Calculated properties

When IrB (space group P63/mmc) is calculated with DFT (LDA), the mean density of states in a window of roughly ±0.4 eV centred on E_F is 0.151 states/eV per atom.
We ran mBEEF on Hg on the Al site (HgAl) in SrRhAl4Si2 (space group P4/mmm) (1 in 16) and found that its mean density of states in a window of roughly ±0.4 eV centred on E_F is 0.216 states/eV per atom.
When Br substituting for Se (site 1 of 4) in 4H-NbSe2 (space group P-6m2) (1 in 24) is calculated with TM, the mean density of states in a window of roughly ±0.4 eV centred on E_F is 0.724 states/eV per atom.
When vanadium on the Ti site (site 1 of 2) in Ti3Ni13 (space group P-6m2) (16.7% V) is calculated with WC, the mean density of states in a window of roughly ±0.4 eV centred on E_F is 1.096 states/eV per atom, the spin polarisation of the electronic states near the Fermi level is -14.41 %, the total spin magnetic moment of the cell is 2.915 μ_B and the maximum site-projected spin moment is 0.438 μ_B.
When Be on the Ge site (BeGe) in Hf2Ge (space group I4/mcm) (12.5% Be) is calculated with r2SCAN+SOC, the mean density of states in a window of roughly ±0.4 eV centred on E_F is 0.546 states/eV per atom.
We ran r2SCAN+SOC on Zn on the Pt site (Zn_Pt) (site 1 of 2) in V5RhPt4 (space group P4/mmm) (12.5% Zn) and found that its mean density of states in a window of roughly ±0.4 eV centred on E_F is 0.868 states/eV per atom.
When Mn on the Mg site (MnMg) in Mg2PdZn5 (space group I4/mmm) (1 in 8) is calculated with HSEsol, the mean density of states in a window of roughly ±0.4 eV centred on E_F is 0.266 states/eV per atom, the spin polarisation of the electronic states near the Fermi level is -5.51 % and the maximum site-projected spin moment is 4.249 μ_B.
We ran DFT-HSE06 on Ge on the Pt site (GePt) in Cu3Au-type CrPt3 (16.7% Ge) (remark: doubtful: the cells may be in different spin or electronic states, so their differences needn't come from the stated change) and found that its mean density of states in a window of roughly ±0.4 eV centred on E_F is 0.411 states/eV per atom, its spin polarisation of the electronic states near the Fermi level is 15.75 %, its total spin magnetic moment of the cell is 8.006 μ_B and its maximum site-projected spin moment is 3.647 μ_B.
We ran DFT-HSE06 on Ti4VAl2C3 (space group R-3m) and found that its mean density of states in a window of roughly ±0.4 eV centred on E_F is 0.248 states/eV per atom.
We ran DFT-r2SCAN on La4Pt3Ni (space group Pmm2) and found that its mean density of states in a window of roughly ±0.4 eV centred on E_F is 0.733 states/eV per atom.
When Y7Pd2S2 (space group Imm2) is calculated with DFT-r2SCAN, the mean density of states in a window of roughly ±0.4 eV centred on E_F is 0.833 states/eV per atom.
When Rh5Ni2 (space group I4/mmm) is calculated with optPBE-vdW, the mean density of states in a window of roughly ±0.4 eV centred on E_F is 1.581 states/eV per atom, the spin polarisation of the electronic states near the Fermi level is -5.36 % and the maximum site-projected spin moment is 0.245 μ_B.
We ran DFT-r2SCAN on Na on the Ca site (NaCa) in Ba3Sr3Ca (space group P63/m) (16.7% Na) and found that its mean density of states in a window of roughly ±0.4 eV centred on E_F is 1.452 states/eV per atom.
When HfTa2Pt2S10 (space group P-1) is calculated with DFT-r2SCAN, the mean density of states in a window of roughly ±0.4 eV centred on E_F is 0.286 states/eV per atom.
We ran r2SCAN+rVV10 on WRhPtNi (space group I-4m2) and found that its mean density of states in a window of roughly ±0.4 eV centred on E_F is 0.682 states/eV per atom.
When Nb substituting for V (site 2 of 2) in V2WMoSi8 (space group P2/m) (1 in 4) is calculated with DFT-HSE06, the mean density of states in a window of roughly ±0.4 eV centred on E_F is 0.253 states/eV per atom.
We ran DFT-PBEsol on Ru on the Cu site (RuCu) in Sr2CuO3 (space group Immm) (1 in 5) (remark: doubtful: two programs disagree under PBEsol) and found that its mean density of states in a window of roughly ±0.4 eV centred on E_F is 0.217 states/eV per atom, its spin polarisation of the electronic states near the Fermi level is -34.74 %, its total spin magnetic moment of the cell is 2.999 μ_B and its maximum site-projected spin moment is 1.456 μ_B.
We ran WC on Hg substituting for In in Mg2InBi (space group Pmmn) (1 in 8) and found that its mean density of states in a window of roughly ±0.4 eV centred on E_F is 0.432 states/eV per atom.
When CaCuSn (space group P31m) is calculated with r2SCAN+SOC, the mean density of states in a window of roughly ±0.4 eV centred on E_F is 0.434 states/eV per atom.
When Ti2NbRu6Al3 (space group P-3m1) is calculated with DFT-HSE06, the mean density of states in a window of roughly ±0.4 eV centred on E_F is 0.563 states/eV per atom.
We ran r2SCAN+SOC on a neutral Cu-on-Ta antisite (next to 8 Al and 4 Cu) in Ta2CuAl5 (space group P4/mmm) (32-atom cell) and found that its mean density of states in a window of roughly ±0.4 eV centred on E_F is 0.359 states/eV per atom.
When Sn on the Ti site (SnTi) in TiGaF6 (space group R-3) (1 in 4) is calculated with DFT-PBEsol, the mean density of states in a window of roughly ±0.4 eV centred on E_F is 0.362 states/eV per atom, the spin polarisation of the electronic states near the Fermi level is 82.77 %, the total spin magnetic moment of the cell is 2 μ_B and the maximum site-projected spin moment is 0.514 μ_B.
We ran DFT (LDA) on Sr5Ga2 (space group C2/c) and found that its mean density of states in a window of roughly ±0.4 eV centred on E_F is 0.991 states/eV per atom.
We ran DFT-r2SCAN on neutral antisite Si on the Pd sublattice (SiPd) in Hf3Pd4Ge2Si2 (space group C2/m) (33-atom cell) and found that its mean density of states in a window of roughly ±0.4 eV centred on E_F is 0.360 states/eV per atom.
We ran DFT-HSE06 on Cu substituting for Mg in MgY2Rh (space group P4/mmm) (1 in 8) and found that its mean density of states in a window of roughly ±0.4 eV centred on E_F is 0.578 states/eV per atom.
We ran DFT-r2SCAN on SrAgCuGe2 (space group I-4m2) and found that its mean density of states in a window of roughly ±0.4 eV centred on E_F is 0.319 states/eV per atom.
When Ta2NbCoWMo4 (space group Cm) is calculated with EV93, the mean density of states in a window of roughly ±0.4 eV centred on E_F is 0.661 states/eV per atom, the spin polarisation of the electronic states near the Fermi level is 12.38 % and the maximum site-projected spin moment is 1.430 μ_B.
When neutral antisite Ag on the vanadium sublattice (Ag_V) in VAgAl2 (space group P4/mmm) (32-atom cell) is calculated with DFT-r2SCAN, the mean density of states in a window of roughly ±0.4 eV centred on E_F is 0.397 states/eV per atom.
When a neutral N interstitial (N_i) in Sc3Zr (space group C2/m) (32-atom cell) is calculated with optB88-vdW, the mean density of states in a window of roughly ±0.4 eV centred on E_F is 1.507 states/eV per atom.
When In on the Ti site (InTi) in D022 TiAl3 (1 in 16) is calculated with optB86b-vdW, the mean density of states in a window of roughly ±0.4 eV centred on E_F is 0.459 states/eV per atom.
We ran OFR2 on TiCuAl3 (space group P3m1) and found that its mean density of states in a window of roughly ±0.4 eV centred on E_F is 0.574 states/eV per atom.
When neutral antisite Ag on the Rh sublattice (AgRh) in Rh2AgZn3 (space group P4/mmm) (24-atom cell) is calculated with DFT-r2SCAN, the mean density of states in a window of roughly ±0.4 eV centred on E_F is 0.266 states/eV per atom.